Calculated properties

platinum copper boride (Pt$_6$Cu$_2$B) (space group Fm$\bar{3}$m) was studied in r2SCAN, where its magnetic moment equals 0.00 μB/atom.

NaAu (sodium auride) (space group P6$_3$/mmc) was studied in r2SCAN, where its magnetic moment equals 0.00 μB/atom.

Within r2SCAN, Bi$_2$GeO$_5$ (space group Cmc2$_1$) is found to have a magnetic moment of 0.00 μB/atom.

Within r²SCAN+rVV10, barium beryllium palladium nitride (BaBe$_4$PdN$_4$) (space group P4/mcc) is found to have a magnetic moment of 0.00 μB/atom.

barium cadmium germanide (BaCdGe) (space group P6$_3$/mmc) was studied in r2SCAN, where its magnetic moment equals 0.00 μB/atom.

Within r2SCAN, manganese iron phosphide (MnFeP) (space group Pm) is found to have a magnetic moment of 0.00 μB/atom.

iron boride (Fe$_3$B$_2$) (space group Pnma) was studied in PBE, where its magnetic moment equals 0.86 μB/atom.

europium tantalum nitride (EuTa$_4$N$_5$) (space group P6$_3$/mmc) was studied in r2SCAN, where its magnetic moment equals 0.00 μB/atom.

Within r2SCAN, LuYNi$_2$Sn intermetallic (space group Pmmn) is found to have a magnetic moment of 0.00 μB/atom.

Within r²SCAN+rVV10, ordered Cs$_{0.25}$Rb$_{0.75}$Cl (space group Im$\bar{3}$m) is found to have a magnetic moment of 0.00 μB/atom.

AlLuB$_2$O$_6$ (space group C2/c) was studied in PBE, where its magnetic moment equals 0.00 μB/atom.

MnNi3Be4 (space group I4/mmm) was studied in PBEsol, where its magnetic moment equals 0.25 μB/atom.